compound & theory & remark & result \\
\hline
film of CuGa on HfSiO4 & r2SCAN & a learned potential made the glass & metal work function after separation from the dielectric 4.347 eV; unrelaxed work of adhesion 0.368 J/m^2 \\
Al0.8125Ga0.1875As0.0625Sb0.9375/Al0.125Ga0.875Sb heterojunction on GaSb(001) & HSE06 + SOC & - & conduction-band edge of Al0.125Ga0.875Sb above that of Al0.8125Ga0.1875As0.0625Sb0.9375 -0.368 eV; valence-band edge of Al0.8125Ga0.1875As0.0625Sb0.9375 above that of Al0.125Ga0.875Sb -0.348 eV; computed band gap of Al0.8125Ga0.1875As0.0625Sb0.9375 1.432 eV; computed band gap of Al0.125Ga0.875Sb 0.716 eV \\